Simulation summary

compound & system & theory & remark & Zn 2p3/2 binding energy (referenced to the vacuum level of the adsorbate-free surface, calibrated to one measured line) [eV] \\
\hline
hydroxylated wurtzite ZnO(0001), with 5.6 bridging OH per nm² & surface Zn atom (bonded to 3 O, and to O of the adsorbate; 1.3 Å below the adsorbate-free surface's top heavy atom) beside the adsorbed product of the step O-H* + Sn(OMe)4 → O-Sn(OMe)3* + MeOH, coverage 0.92 per nm² & r2SCAN ΔSCF on r2SCAN+rVV10 geometries & its lab check passed, but had no case like this; the slab has an unscreened polarization field; the slab's own field lowers the top's lines by roughly 0.2 eV against the substrate's; its calibration, in a metal, may not carry over; the product may have lower forms & 1024.38 \\